DFT results

Within transition-state theory on rev-vdW-DF2//r2SCAN+rVV10, the reaction O-H* + SiMe(OMe)3 + H2O → O-SiMe(OMe)2* + MeOH + H2O (first ligand exchange) on α-cristobalite SiO2(101) with 4.9 single silanols per nm² (1.63 nm² cell) (remark: r2SCAN+rVV10 missed its lab check on barriers) is found to have a base-10 log of the elementary-step rate constant, in s⁻¹, from the adsorbed initial state at 100 °C of -4.1, a base-10 log of the elementary-step rate constant, in s⁻¹, from the adsorbed initial state at 200 °C of -1.0, a base-10 log of the elementary-step rate constant, in s⁻¹, from the adsorbed initial state at 300 °C of 1.1 and a base-10 log of the elementary-step rate constant, in s⁻¹, from the adsorbed initial state at 400 °C of 2.5. Within transition-state theory on r2SCAN+rVV10, the reaction N-H* + SiH2(NMe2)2 → N-SiH2(NMe2)* + HNMe2 (first ligand exchange) on (0001) surface of β-Si₃N₄ covered with NH₂ (6.0 nm⁻²) and NH (6.0 nm⁻²) (1.50 nm² cell) (remark: this method missed its lab check on barriers; a higher saddle may lie on the way) is found to have a base-10 log of the elementary-step rate constant, in s⁻¹, from the adsorbed initial state at 100 °C of -3.1, a base-10 log of the elementary-step rate constant, in s⁻¹, from the adsorbed initial state at 200 °C of -0.1, a base-10 log of the elementary-step rate constant, in s⁻¹, from the adsorbed initial state at 300 °C of 1.9 and a base-10 log of the elementary-step rate constant, in s⁻¹, from the adsorbed initial state at 400 °C of 3.2. Within transition-state theory on HSE06-D3(BJ)//r2SCAN+rVV10 with a ωB97M-V cluster correction, the etch step (*Si)SiF3 + Br(g) → *Si• + SiBrF3(g) (Br• breaking the last Si-Si back bond; once the site has reacted with 2 F2) on Si(111) capped by a monolayer of F, one on each topmost Si (1.15 nm² cell) (remark: r2SCAN+rVV10 missed its lab check on barriers; an adsorbed atom starts beneath the surface; its electronic state is in doubt; semilocal DFT tends to lower or remove radicals' barriers) is found to have a log10 of the kinetic constant in s⁻¹ for the adsorbed molecule passing over the barrier at 25 °C of 3.7. Within transition-state theory on r2SCAN+rVV10, the reaction SiHCl* → SiH* + Cl* (decomposition of an adsorbed fragment; the group's Cl moves to a surface Ge atom that is three or more bonds from its site) bridging neighbouring atoms of two dimers in one row (Ge and Ge) on Ge-terminated Si(001)-(2×1), clean apart from the reaction site, with Ge as the top atomic layer (2.36 nm² cell) (remark: this method missed its lab check on barriers; the reference surface relaxed to a lower form) is found to have a log10 of the rate constant in s⁻¹ at 400 °C of 5.4, a log10 of the rate constant in s⁻¹ at 600 °C of 7.2, a log10 of the rate constant in s⁻¹ at 800 °C of 8.2 and a log10 of the rate constant in s⁻¹ at 1000 °C of 9.0. Within transition-state theory on HSE06-D3(BJ)//r2SCAN+rVV10 with a ωB97M-V cluster correction, the reaction Ge-H* + TiCl4 → Ge-TiCl3* + HCl (ligand exchange on a hydrogen-ended surface) on Ge(111) with one H atom bonded to every first-layer Ge atom (1.25 nm² cell) (remark: not checked against measurements) is found to have a log10[k(300 °C)/s⁻¹], starting from the adsorbed state of -2.9 and a log10[k(400 °C)/s⁻¹], starting from the adsorbed state of -0.6.